DFT results

At the r2SCAN+rVV10 with HSE06 band edges level, monolayer Bi2Se3 on NiSi2(111) (remark: this method failed a lab check: a barrier's change between two contacts, against spectra) shows a barrier height ΦBp of 1.746 eV.

At the r2SCAN+rVV10 with HSE06 band edges level, Ir(001) on AlN(11−20) (wurtzite structure) shows a barrier height ΦBn of 3.32 eV.

According to r2SCAN+rVV10, CuGaS2 (101)/CuAlS2 (101), lattice match 3 has a work of separation of 0.62 J/m², a distance between the closest film and substrate atoms of 2.17 Å and an interfacial dipole step Δ_dip of -0.03 eV.

At the r2SCAN level, In2O3 on top of Si (remark: a learned potential made the glass; this method failed its lab check) shows a gate dielectric density of 6.756 g/cm³ and an ion-clamped dielectric constant of the insulator of 4.664.

At the r2SCAN+rVV10 level, the AlSb (110)/cubic CdSe (110) interface (remark: this method missed its lab check) shows an Ec(AlSb) - Ec(CdSe) of 1.48 eV.

According to r2SCAN+rVV10 with HSE06 band edges, the ZnO (0001)A/CeO2 (111) interface has an Ev(ZnO) - Ev(CeO2) of 0.46 eV and an Ec(ZnO) - Ec(CeO2) of -0.50 eV.

According to r2SCAN+rVV10, Fm-3m SrSe(100) on P42/m PdS(001) has a work of separation of 0.73 J/m², a shortest nearest-neighbor distance across the interface of 2.40 Å and an interface dipole (ID) of -1.30 eV.

According to r2SCAN, PdIn/3C-SiC (110) has an energy per unit interface area of 1.82 J/m².